With HSE06 hybrid DFT, we obtain for F on O's site next to Mg on Si's site in α-quartz SiO2 [P3221] (remark: the host may rearrange around F_O(0); the host may rearrange around Mg_Si(0)) a binding energy (positive if they attract) (between neutral defects) of 6.38 eV.
Calculations on a H interstitial paired with S replacing O in monoclinic gallium oxide with r2SCAN meta-GGA (remark: S_O–H_i(+5) may not be converged; the host may rearrange around S_O–H_i(+5); S_O(+4) may not be converged; the host may rearrange around S_O(+4)) yield a binding energy (positive if they attract) (S_O(+4) + H_i(+1) → S_O–H_i(+5)) of -1.02 eV.
Calculations on a P-on-In antisite paired with Cd replacing In in zinc-blende indium phosphide [#216] with HSE06 hybrid DFT yield a binding energy (positive if they attract) (Cd_In(-1) + P_In(+2) → Cd_In–P_In(+1)) of 0.63 eV, a binding energy (positive if they attract) (Cd_In(-1) + P_In(+1) → Cd_In–P_In(0)) of 0.40 eV and a binding energy (positive if they attract) (Cd_In(-1) + P_In(0) → Cd_In–P_In(-1)) of 0.17 eV.
With PBE0, we obtain for F on O's site next to Ta on Hf's site in HfZrO4 [Pc] (an ordered alloy) a binding energy (positive if they attract) (F_O(+1) + Ta_Hf(+1) → F_O–Ta_Hf(+2)) of -0.25 eV and a binding energy (positive if they attract) (F_O(+1) + Ta_Hf(0) → F_O–Ta_Hf(+1)) of -0.03 eV.
Calculations on a Li interstitial paired with Zn replacing Ga in zinc-blende gallium arsenide with HSE06 hybrid DFT yield a binding energy (positive if they attract) (Fermi level at the valence band's top) of 0.37 eV, a binding energy (positive if they attract) (Fermi level at mid-gap) of 0.37 eV, a binding energy (positive if they attract) (Fermi level at the conduction band's bottom) of 0.37 eV and a binding energy (positive if they attract) (between neutral defects) of 1.71 eV.
Calculations on a vacancy on the Ga sublattice paired with Si replacing Ga in IGZO [#10] (chemically ordered alloy) with PBE0 (remark: the host may rearrange around Si_Ga–v_Ga(+1); Si_Ga–v_Ga can rearrange into a lower defect; the host may rearrange around v_Ga(0); v_Ga can rearrange into a lower defect) yield a binding energy (positive if they attract) (Si_Ga(+1) + v_Ga(0) → Si_Ga–v_Ga(+1)) of 0.75 eV.
Calculations on an O interstitial paired with interstitial C in 4H-silicon carbide with HSE06 hybrid DFT yield a binding energy (positive if they attract) (Fermi level at the valence band's top) of 2.60 eV, a binding energy (positive if they attract) (Fermi level at mid-gap) of 2.82 eV, a binding energy (positive if they attract) (Fermi level at the conduction band's bottom) of 0.74 eV and a binding energy (positive if they attract) (between neutral defects) of 2.40 eV.
With r2SCAN meta-GGA, we obtain for a vacancy on the O sublattice paired with La replacing Hf in monoclinic hafnium oxide [#14] a binding energy (positive if they attract) (La_Hf(0) + v_O(+2) → La_Hf–v_O(+2)) of 0.57 eV, a binding energy (positive if they attract) (La_Hf(-1) + v_O(+2) → La_Hf–v_O(+1)) of 1.35 eV, a binding energy (positive if they attract) (La_Hf(-1) + v_O(+1) → La_Hf–v_O(0)) of 1.03 eV, a binding energy (positive if they attract) (La_Hf(-1) + v_O(0) → La_Hf–v_O(-1)) of 0.46 eV and a binding energy (positive if they attract) (La_Hf(-1) + v_O(-1) → La_Hf–v_O(-2)) of 0.29 eV.